First-principles data

According to r2SCAN+rVV10, Ag2PbRuBr8 (space group P2/m) has a states at the Fermi level of 0.30 per eV per atom.